{"compound": "CaRbI3", "space_group": "Pnma", "method": "r2SCAN+rVV10", "density-of-states mass of the electrons [mₑ]": 1.00, "electron mass in the lightest direction [mₑ]": 0.39, "electron mass in the heaviest direction [mₑ]": 3.65, "electrons' distance to the next band at their edge [eV]": 0.09, "density-of-states mass of the holes [mₑ]": 1.39, "hole mass in the lightest direction [mₑ]": 0.83}
{"compound": "NbNS", "space_group": "Pmmn", "method": "r2SCAN+D4", "density-of-states mass of the electrons [mₑ]": 1.59, "electrons' least distance to the next band, among the states near their edge [eV]": 0.16, "electron mass in the lightest direction [mₑ]": 0.19, "electrons' distance to the next band at their edge [eV]": 0.25, "density-of-states mass of the holes [mₑ]": 0.38, "holes' least distance to the next band, among the states near their edge [eV]": 0.26}